Calculated properties

With RPBE//rev-vdW-DF2, we obtain for the reaction NiCp(NO)(g) + 2 SiH4(g) → NiSi2(s) + 2 C2H2(g) + CO(g) + 3 H2(g) + NH3(g) (remark: this method missed its lab check, putting depositions too far uphill) an electronic reaction energy ΔE_r of 1.24 eV, a Gibbs free energy of reaction at 200 °C and 1 bar partial pressure of each gas of -1.57 eV, a Gibbs free energy of reaction at 300 °C and 1 bar partial pressure of each gas of -2.12 eV and a Gibbs free energy of reaction at 400 °C and 1 bar partial pressure of each gas of -2.69 eV.

With rev-vdW-DF2, we obtain for the reaction Rh(hfac)(CO)2(g) + 7/4 O2(g) → Rh(s) + 5/2 CF2O(g) + 1/2 CO2(g) + 4 CO(g) + HF(g) (hfac: hexafluoroacetylacetonate) (remark: this method missed its lab check, putting depositions too far uphill) an electronic reaction energy ΔE_r of -3.68 eV, a Gibbs free energy of reaction at 200 °C and 1 bar partial pressure of each gas of -7.98 eV, a Gibbs free energy of reaction at 300 °C and 1 bar partial pressure of each gas of -8.80 eV and a Gibbs free energy of reaction at 400 °C and 1 bar partial pressure of each gas of -9.62 eV.

With rev-vdW-DF2, we obtain for the reaction Pt(MeCp)(CH3)3(g) + 1/2 Si2H6(g) → PtSi(s) + cyclo[C(CH2)CHCHCHCH](g) + 3/2 C2H4(g) + 7/2 H2(g) (remark: this method missed its lab check, putting depositions too far uphill) an electronic reaction energy ΔE_r of 0.03 eV, a Gibbs free energy of reaction at 200 °C and 1 bar partial pressure of each gas of -3.11 eV, a Gibbs free energy of reaction at 300 °C and 1 bar partial pressure of each gas of -3.64 eV and a Gibbs free energy of reaction at 400 °C and 1 bar partial pressure of each gas of -4.19 eV.

Calculations on the reaction Mo(N(CH3)2)4(g) + 4 H2O2(g) → Mo(s) + 8 CO(g) + 16 H2(g) + 2 N2(g) with r²SCAN+rVV10//rev-vdW-DF2 (remark: this method missed its lab check, putting depositions too far uphill) yield an electronic reaction energy ΔE_r of 3.78 eV, a Gibbs free energy of reaction at 200 °C and 1 bar partial pressure of each gas of -13.18 eV, a Gibbs free energy of reaction at 300 °C and 1 bar partial pressure of each gas of -15.94 eV and a Gibbs free energy of reaction at 400 °C and 1 bar partial pressure of each gas of -18.73 eV.